Within WC, an isolated sheet of ordered In0.5Ga0.5S (+2% biaxial strain in its plane) (remark: doubtful) is found to have a directionally averaged hole effective mass (harmonic mean) of 2.821 m0. Within PBE, Sr2PbSnO6 [I4/m] (at 6 GPa) (remark: doubtful) is found to have a directionally averaged hole effective mass (harmonic mean) of 1.575 m0. InGaAlAs3 [Pmm2] was studied in PBEsol, where its directionally averaged hole effective mass (harmonic mean) equals 0.083 m0. Within BLYP, WHfSi2O8 [Imm2] (remark: doubtful: the gap is so narrow that the bands may be inverted) is found to have a directionally averaged hole effective mass (harmonic mean) of 2.743 m0. CdBiO2Cl [P21/m] (-0.5% uniaxial strain along [001]) was studied in PBE+D3(BJ) (remark: doubtful), where its directionally averaged hole effective mass (harmonic mean) equals 2.207 m0. Zn3SeTe2 [I-4m2] was studied in PBEsol, where its directionally averaged hole effective mass (harmonic mean) equals 0.185 m0, its Voigt–Reuss–Hill shear modulus equals 25.29 GPa, its VRH Young's modulus equals 65.69 GPa, its elastic constant C11 equals 94.96 GPa and its elastic constant C12 equals 25.81 GPa. Within r2SCAN, Al5PAs2Sb2 [Cm] (+1.2% uniaxial strain along [001]) (remark: doubtful) is found to have a directionally averaged hole effective mass (harmonic mean) of 0.346 m0. ordered Mg0.2Zn0.8O [R-3m] was studied in r2SCAN+D3(BJ) (remark: doubtful), where its directionally averaged hole effective mass (harmonic mean) equals 1.111 m0. LiNbCl6 [R-3] was studied in PW91, where its directionally averaged hole effective mass (harmonic mean) equals 2.849 m0. ordered Zr0.5Ti0.5O2 [Pc] (-1.2% biaxial strain in the (010) plane) was studied in PBEsol (remark: doubtful), where its directionally averaged hole effective mass (harmonic mean) equals 2.387 m0. Within PBE, LiHNb2O6 [R3] is found to have a directionally averaged hole effective mass (harmonic mean) of 1.823 m0. Within PBEsol, Pd3Nb2Se8 [Pbam] (remark: doubtful) is found to have a directionally averaged hole effective mass (harmonic mean) of 0.813 m0.